First-principles data

We ran r2SCAN+rVV10 on the monoclinic Te3Se (2 0 -3) surface (C2/m) and found that its surface energy is 0.28 J/m2.
We ran r2SCAN+rVV10 on the orthorhombic CaNbO3 (0 1 0) surface and found that its surface energy is 1.54 J/m2.
We ran r²SCAN on the (041) surface of TbNi4Si (Cmmm) (no spin) and found that its surface energy is 1.98 J/m2.
We ran r²SCAN on the (10-17) surface of Sc3Fe8Al (R3m) and found that its surface energy is 2.10 J/m2.
We ran r2SCAN+U+rVV10 on the rhombohedral AlVO3 (1 0 0) surface (R-3) and found that its surface energy is 1.77 J/m2.
When the rock salt strontium polonide (1 0 0) surface is calculated with r²SCAN, the surface energy is 0.31 J/m2.
When the (10-14) surface of Ba7CaMn4Fe4O24 (R3m) is calculated with r²SCAN (remark: perhaps lowered by a distortion), the surface energy is 0.75 J/m2.
We ran r2SCAN+rVV10 on the orthorhombic ZrV2C (0 2 1) surface (Cmmm) and found that its surface energy is 2.37 J/m2.
We ran r²SCAN on the tetragonal TiCu2P (0 0 1) surface (I4_1/amd) and found that its surface energy is 1.42 J/m2.
When the triclinic Ti11O18 (0 1 0) surface (P1) is calculated with r²SCAN, the surface energy is 1.19 J/m2.
When the monoclinic Sr5YO6 (1 0 -1) surface (C2/m) is calculated with r²SCAN, the surface energy is 0.45 J/m2.
When the hexagonal NaAg5 (11-20) surface (P6/mmm) is calculated with r²SCAN, the surface energy is 0.79 J/m2.
When the trigonal GaSiO3 (2-1-12) surface (P-31m) is calculated with r²SCAN, the surface energy is 1.30 J/m2.
We ran r²SCAN on the (105) surface of Sc2Mg2Pd (I4/mmm) (remark: perhaps lowered by a distortion) and found that its surface energy is 1.05 J/m2.
We ran r2SCAN+rVV10 on the cubic TiV2O4 (2 1 0) surface (Fd-3m) and found that its surface energy is 1.95 J/m2.
When the orthorhombic La3ZnO (1 3 0) surface (Cmcm) is calculated with r2SCAN+rVV10, the surface energy is 0.94 J/m2.
When the (10-10) face of trigonal silver dicyanamide (AgC2N3) (P3_121) is calculated with r2SCAN+rVV10, the surface energy is 0.21 J/m2.
When the β-NaFeO2-type lithium indium selenide (1 2 0) surface is calculated with r2SCAN+rVV10, the surface energy is 0.53 J/m2.
When the (101) surface of InSn2As (I-42d) is calculated with r2SCAN+rVV10, the surface energy is 0.64 J/m2.
We ran r²SCAN on the orthorhombic SrZn2As2 (1 1 1) surface (Pnma) and found that its surface energy is 0.70 J/m2.
When the monoclinic YZr4N4 (3 1 -2) surface (C2/m) is calculated with r²SCAN, the surface energy is 1.49 J/m2.
We ran r²SCAN on the (30-31) surface of CaNi5 (P6/mmm) (no spin) and found that its surface energy is 1.92 J/m2.
When the (100) surface of Sr4As2S (I-42d) is calculated with r²SCAN, the surface energy is 0.61 J/m2.
When the orthorhombic Sc3SbTe2 (1 0 5) surface (Immm) is calculated with r2SCAN+rVV10, the surface energy is 0.70 J/m2.
We ran r²SCAN on the (1-10) surface of Li5Nb6O18 (P1) and found that its surface energy is 0.97 J/m2.
When the hexagonal FeCo3Ni3 (10-10) surface (P6_3/m) is calculated with r²SCAN, the surface energy is 2.62 J/m2.
When the orthorhombic CsFeSiO4 (1 0 0) surface (Pna2_1) is calculated with r2SCAN+U (remark: may be polar), the surface energy is 0.94 J/m2.
We ran r²SCAN on the tetragonal Ca7MgTi8O24 (1 1 2) surface (I-4m2) and found that its surface energy is 1.45 J/m2.
We ran LDA on the orthorhombic Mg3Rh3Ga (0 1 0) surface (Cmmm) and found that its surface energy is 1.62 J/m2.
We ran r²SCAN on the cubic YHf3O (1 1 1) surface (Pm-3m) and found that its surface energy is 1.20 J/m2.
We ran r2SCAN+rVV10 on the alpha-phosphorus sesquisulfide (0 1 0) surface and found that its surface energy is 0.14 J/m2.
When the cubic NbV (2 1 0) surface (Pm-3m) is calculated with r²SCAN, the surface energy is 2.38 J/m2.